First-principles data

P migration by the interstitial mechanism in Ta2N (P-31m) (at rest P takes a site of N and pushes that atom out) was studied in r²SCAN+rVV10 on rescaled r²SCAN geometries (remark: not checked against measurements; the lowest interstitial has a host atom off its site, which may take a high barrier to reach; in the undisturbed crystal it would dissolve less, bind to vacancies more strongly and perhaps move faster; reaching this path from the most stable site may cost more), where its diffusion barrier in the (001) plane without zero-point correction equals 2.61 eV and its energy barrier to diffusion parallel to the (001) plane with zero-point vibrational energy from r2SCAN equals 2.58 eV. Within PBEsol on rescaled r²SCAN geometries, an additional Br atom in a-Ti₃₅Si₂₂N₄₃ (in one cell, at the highest saddle of the easiest endless path, with nearby atoms Ti 2.40, Ti 2.42, Ti 2.44, N 2.57, Ti 2.59, N 2.71, Ti 2.74 Å away, without zero-point energy) (remark: not checked against measurements; a saddle's energy may be too low, if the glass itself settled; for H in metallic glasses such barriers are mostly above the measured ones; a learned potential made the glass) is found to have an activation energy of permeability (per atom, from Br₂ gas) of 4.25 eV.